Simulation summary

The neutral Te$_\text{Se}$ defect in ordered Sn$_{0.5}$Ge$_{0.5}$Se$_{0.5}$Te$_{0.5}$ in R3m, no. 160 (28-atom cell) was studied in PBE, where its calculated maximum gap around the Fermi energy equals 0.396 eV and its calculated energy gap between occupied and unoccupied states equals 0.396 eV.
Within PBE+D3(BJ), OICl in R-3 is found to have a calculated maximum gap around the Fermi energy of 0.875 eV and a calculated energy gap between occupied and unoccupied states of 0.875 eV.
Hf substituting for Ta in YTaO4 in C2/m (25% Hf) was studied in HSEsol, where its calculated maximum gap around the Fermi energy equals 3.773 eV, its calculated energy gap between occupied and unoccupied states equals 1.405 eV, its net spin magnetisation per cell equals 1 μB and its max. atomic spin moment m$_s$ equals 0.491 μB. Experiment gives undoped YTaO4 (phase not stated) an optical gap of 5.0 eV (luminescence excitation spectrum).
Within RPBE, HfTi2GeO8 in P2/m is found to have a calculated maximum gap around the Fermi energy of 1.639 eV and a calculated energy gap between occupied and unoccupied states of 1.639 eV.